{"formula": "eta-Ta2N3", "sg": "Pnma", "xc": "r2SCAN", "volume [Å³/atom]": 9.9}
{"formula": "Zn7PbSi8Sb4As12", "sg": "No. 1", "xc": "r2SCANh", "volume [Å³/atom]": 23.3}